Calculated properties

## trigonal Pt7Ge2Si2 in P3m1
DFT (r2SCAN) results
crystal density: 14.34 g/cm3
average nearest-neighbour interatomic distance: 2.466 Å
a-axis length: 3.747 Å
lattice parameter c: 14.93 Å
mean radius of the first coordination shell around the platinum site: 2.940 Å